W2MoTeS2Se3, nanosheet | HSE (remark: doubtful: it includes the strain energy of another functional's geometry) | enthalpy of mixing from the two-dimensional end members W2MoS3Se3 and W2MoTe3Se3 of the same structure type 2.021 meV/atom
W2MoTe2SSe3, sheet | SevenNet-0 (machine-learned potential) | enthalpy of mixing from the two-dimensional end members W2MoS3Se3 and W2MoTe3Se3 of the same structure type 0.749 meV/atom